Computed values

crystal  space group  case  theory  remark  result
bcc magnesium metal  -  -  r²SCAN + Boltzmann transport  the phonons aren't converged; the lattice has imaginary phonons at 295 K in one or more functionals  phonon-limited electron mean free path at 295 K, calculated as ρλ divided by the phonon-limited resistivity 14.9 nm; electronic mean free path at 295 K, weighted by contribution to the current 16.3 nm
free-standing Hf0.5Zr0.5O2 slab (parent phase: tetragonal P42/nmc, orientation: (101), cation layers: 5)  -  orientation referred to a 3.6 Å × 3.6 Å × 5.2 Å cell, cation planes alternately Hf and Zr, 1 surface O per 45 Å² on each face replaced with 2 Cl apiece  r²SCAN+rVV10  not checked against measurements  surface stress f along the 7.16 Å cell axis (f > 0 for tension) 1.77 N/m; in-plane surface stress normal to the 7.16 Å lattice vector (positive = tensile) 2.95 N/m; absolute shear surface stress along the 7.16 Å lattice vector 0.10 N/m
reaction Ru(chd)* + O* → Ru(cyclo[CH2CHCHCHCHCH])* + OH* on Ru(10-11)  -  chd: 1,3-cyclohexadiene  rev-vdW-DF2  -  C-H separation at the saddle point for the dissociating bond 1.49 angstrom; TS H···O distance (bond formation) 1.25 angstrom; magnitude of the imaginary vibrational wavenumber at the saddle point, slab kept rigid 1389 cm⁻¹; net Bader charge on the adsorbate in the activated complex -0.52 e; zero-point energy correction to the forward activation energy -0.12 eV
bare W(100)  -  one impact of a neutral 15 eV He atom, incident along the normal, on a line that passes 1.36 Å from W at the top and 1.23 Å from W 1.5 Å below the top, slab at 0 K, depths below the host's highest atom, negative above it  r²SCAN molecular dynamics  one trajectory, not a mean  projectile kinetic energy at 0.5 fs 14.97 eV; projectile kinetic energy at 2.9 fs 14.87 eV; projectile kinetic energy at 5.3 fs 14.62 eV; projectile kinetic energy at 7.8 fs 13.90 eV; projectile kinetic energy at 10.4 fs 11.53 eV; projectile kinetic energy at 13.3 fs 10.19 eV
gaseous TaCl4(NEt2)  -  name: tetrachloro(diethylamido)tantalum  r²SCAN-D4//ωB97X-D3(BJ)  not checked against measurements  vertical ionization potential 9.14 eV; electron affinity (vertical) 1.46 eV; electron affinity (adiabatic) 1.78 eV; vertical detachment energy of the anion 2.15 eV
bixbyite indium(III) oxide  -  F_O–N_O pair, charge +1, spin 1/2, about C1 symmetry, nucleus: F with 4 In at 2.28 to 2.37 Å, part of the defect, 2.72 Å from the atom with the most spin  HSE06  in a test radical the isotropic part was over 25% off the all-electron value  ¹⁹F hyperfine A-tensor eigenvalue with the smallest absolute value 13.7 MHz; principal value of A(¹⁹F) with the second-largest magnitude 16.4 MHz; largest-magnitude principal value of the ¹⁹F hyperfine tensor 86.1 MHz; core-electron contribution A1c to the ¹⁹F Fermi contact term -13.5 MHz
Ti (titanium)  P6_3/mmc, #194  random distribution of interstitial carbon, 3.1 defects per 100 lattice sites, static lattice, directionally averaged  LDA + Kubo-Greenwood on PBEsol geometries  not checked against measurements; the extrapolation to zero broadening is over 20% unsure; may be somewhat high, as the method gives the perfect crystal a resistivity too  ρ_res 44.5 uOhm cm; specific residual resistivity of the defects ρ0/c 14 μΩ cm per % of sites
(101) face of α-cristobalite (SiO2) bearing 4.9 single silanols (≡Si–OH) per square nanometre  -  reaction O-SiHCl2* + H → O-SiHCl* + HCl (ligand's removal by a hydrogen atom; following O-H* + SiHCl3 → O-SiHCl2* + HCl; the grafted Si is bonded to one O of the surface), 1.63 nm² supercell  HSE06-D3(BJ)//r²SCAN+rVV10 with a CCSD(T) cluster correction  not checked against measurements; no other adsorption site was searched  adsorption energy E_ads of the reactant (negative = exothermic) -0.02 eV
dissociation step MoO2(NH2)(ad) → MoO2(ad) + NH2(ad) on β-Mo2N(001) with mixed Mo/N termination  -  -  optB88-vdW//rev-vdW-DF2  this method puts whole depositions too far uphill  ΔEr (each adsorbed species calculated separately) 0.00 eV
the gas-phase reaction Zr(MeCp)2Me(OMe) + H2O → Zr(MeCp)2(OH)(OMe) + CH4  -  -  ωB97M-V//PBE0-D3(BJ)  not checked against measurements; the barrier from the reactants' complex may be much higher  ΔH‡ (298 K), one step, relative to separated reactants 42.5 kJ mol⁻¹; ΔG^‡ at 298 K, 1 bar for one step, referenced to isolated reactants 93 kJ mol⁻¹; ΔG^‡ at 500 K, 1 bar for one step, referenced to isolated reactants 127 kJ mol⁻¹; ΔG^‡ at 700 K, 1 bar for one step, referenced to isolated reactants 159 kJ mol⁻¹
Cr on Mo's site in free-standing monolayer 2H-MoSe2  -  -  r²SCAN+rVV10  not checked against measurements  formation energy in the neutral charge state with bulk bcc Cr and bcc Mo as references 1.00 eV
NiAl  Pm-3m  in shear on (110) along [1-11], other stresses relaxed  r2SCAN  -  strain perpendicular to the slip plane at a shear strain of 21% 2.4 %; strain perpendicular to the slip plane at a shear strain of 24.5% 2.9 %; strain perpendicular to the slip plane at a shear strain of 28% 3.4 %; strain perpendicular to the slip plane at a shear strain of 28.9% 3.5 %; strain perpendicular to the slip plane at a shear strain of 29.8% 3.6 %; strain perpendicular to the slip plane at a shear strain of 31.5% 3.8 %
the gas-phase dissociative electron attachment e⁻ + HfCl2(NEtMe) → HfCl(NEtMe) + Cl⁻  -  -  B2GP-PLYP-D3(BJ)//ωB97X-D3(BJ)  not checked against measurements; the spin-orbit correction may lower a closed shell slightly too much  0 K thermochemical threshold energy 1.67 eV
AlCpCl adsorbed on Al/Sc-terminated Al3Sc(111)  -  -  RPBE//rev-vdW-DF2  the same calculation in rev-vdW-DF2 missed its lab check; some starts fell apart, so it may be short-lived  formation energy w.r.t. Al(s) + CH4(g) + HCl(g) + H2(g) 5.05 eV
L12 Pt3Sn  -  structure optimized with r2SCAN  LAK  the lattice has imaginary phonons at 295 K in one or more functionals  ρλ at constant λ 32.2 ×10⁻¹⁶ Ω m²
ordered In0.125Al0.875N  Cm, #8  Y_In, alloy with an ordered atomic arrangement  HSE06  -  PL FWHM (300 K, electron capture, initial charge +1) 0.57 eV